Computed values

triclinic tantalum titanium vanadium carbide Ta<sub>3</sub>Ti<sub>2</sub>VC<sub>6</sub> (space group P-1, no. 2), Hf<sub>Ta</sub> (site 2 of 2), 1 of 6 replaced
functional: HSE06 hybrid DFT
density of states within about 0.4 eV of the Fermi energy: 0.264 states/eV per atom

tetragonal yttrium rhodium gallium silicide YRh<sub>2</sub>GaSi (space group P4/nmm, no. 129)
functional: AM05
density of states within about 0.2 eV of the Fermi energy: 0.624 states/eV per atom

MgLaCu2 (space group P63/mmc), (10-10) surface, 11.9 Å film
functional: r2SCAN meta-GGA
density of states within about 0.2 eV of the Fermi energy: 0.819 states/eV per atom

HgAsP (space group P3m1)
functional: rVV10
density of states within about 0.4 eV of the Fermi energy: 0.049 states/eV per atom

HfTiNiSi2 (space group I-4m2), (100) surface, 7.6 Å film
functional: r2SCAN meta-GGA
work function Φ: 4.06 eV

orthorhombic Mn<sub>3</sub>Ga<sub>2</sub>Al intermetallic (space group Cmmm, no. 65), neutral v<sub>Mn</sub> (next to 4 Al, 4 Ga and 4 Mn), 36-atom supercell
functional: PBEsol+DMFT
max. long-lived d moment (PM state): 2.909 μB
maximum equal-time d-shell moment: 3.209 μB

monoclinic B<sub>4</sub>PAs<sub>2</sub>Sb (space group Cm, no. 8)
functional: TPSS
remark: doubtful: it includes the strain energy of another functional's geometry
ΔH<sub>f</sub>: 0.05 eV atom⁻¹

wadsleyite (Mg<sub>2</sub>SiO<sub>4</sub>) (space group Imma, no. 74), Cr<sub>Si</sub>, 1 of 4 replaced
functional: r2SCAN meta-GGA
remark: doubtful: two programs disagree under PBEsol
maximum local spin moment: 1.853 μB